Simulation summary

compound, system, method, remark, ΔE_form vs. Ru(s) [eV], change in adsorption energy relative to the clean surface (positive = weaker binding) [eV]
atomic Ru adsorbed on Ru(0001) precovered with 9.8 NH per nm², 1.02 nm² cell, optB88-vdW//rev-vdW-DF2, the same calculation in rev-vdW-DF2 missed its lab check on clean surfaces, 2.25, 0.99